Calculated properties

Task: estimate the DFT-PBE result for MgNiPt2 (space group I4/mmm).
Answer: largest atomic moment 0.80 μB, magnetisation 0.22 T, size of the spin polarisation at Fermi level 70 % and lead of parallel spins over the best other order 1 meV per magnetic atom

Task: estimate the DFT-PBE result for RbNbMo2Te3 (space group P21/m).
Answer: density 5.93 g/cm³, energy above competing phases -9 meV/atom, cohesive energy 4.46 eV/atom and states at Fermi level 0.42 per eV per atom

Task: estimate the HSEsol result for Ba2OTe (space group P4/nmm).
Answer: theoretical least direct gap 2.51 eV, density 5.60 g/cm³ and energy above competing phases -50 meV/atom
Experimentally, it has an optical gap of 3.0 eV (approximate value).

Task: estimate the r2SCAN+rVV10 result for La2Cu2O5 (space group C2/c).
Answer: density 7.11 g/cm³ and cohesive energy 5.85 eV/atom

Task: estimate the PBEsol+DMFT at 600 K with a fixed double counting, paramagnetic result for Mn2RuSi (space group F-43m).
Answer: paramagnet's gap by DMFT 0.0 eV, largest instantaneous local moment along one axis by DMFT 3.20 μB and paramagnet's largest lasting local moment along one axis by DMFT 2.9 μB

Task: estimate the DFT-r2SCAN result for Ga2Te3 (space group Cc).
Answer: energy of formation -0.40 eV/atom
As measured, Ga2Te3 (α, F-43m) has a formation enthalpy of -239 kJ/mol, or -0.495 eV/atom.

Task: estimate the vdW-DF3-opt2 result for AgAu3O4 (space group C2/m).
Answer: density 10.24 g/cm³ and energy above competing phases 60 meV/atom

Q: What does DFT-r2SCAN give for RbTbCdTe3 (space group Cmcm)?
A: The density is 5.60 g/cm³ and the energy above competing phases is 6 meV/atom.

Task: estimate the DFT-r2SCAN result for RbCrSe2 (space group R-3m).
Answer: largest atomic moment 3.02 μB, magnetisation 0.35 T and lead of parallel spins over the best other order 0.0 meV per magnetic atom

Task: estimate the PET-OMAD, Reuss's bound at 300 K (on a structure that the potential relaxed and DFT didn't) result for AlTaO4 (space group C2/m).
Answer: Reuss bulk modulus at 300 K by a learned potential 183 GPa

Q: What does r2SCAN+D4 give for Au3SeBr (space group R3m)?
A: The density is 9.28 g/cm³.

Q: What does DFT-r2SCAN give for MnNi5CuAl (space group Immm)?
A: The volume is 11.2 Å³/atom.

Task: estimate the DFT-r2SCAN result for KHg2 (space group I41/amd).
Answer: density 7.09 g/cm³, energy above competing phases 46 meV/atom, cohesive energy 0.85 eV/atom and states at Fermi level 0.42 per eV per atom
Experiment gives KHg2 (α, KHg2 type, orthorhombic, Imma) a density of 7.95 g/cm³.

Task: estimate the DFT-r2SCAN result for GdBO3 (space group Pnma).
Answer: theoretical least direct gap 3.38 eV

Task: estimate the DFT-PBE result for SbTeI (space group C2/m).
Answer: density 5.24 g/cm³, energy above competing phases 18 meV/atom and cohesive energy 2.38 eV/atom
In experiments on SbTeI (Pnma), the density is 5.96 g/cm³ (298 K, X-ray).

Q: What does DFT-r2SCAN give for YMgPd2 (space group Fm-3m)?
A: The energy of formation is -0.79 eV/atom.